Calculated properties

When N_O + H near the a-Al₂O₃/bixbyite-In₂O₃(001) interface (7.2 Å deep in bixbyite-phase In₂O₃, relative to interface 1) is calculated with TASK (remark: one site in one model; a metastable level in HSE06; the passivant doesn't stay bonded at the defect; an unsure charge correction; the same calculation in HSE06 missed its lab check), the transition level above valence band of bixbyite In2O3 (+4/+3) is 0.78 eV.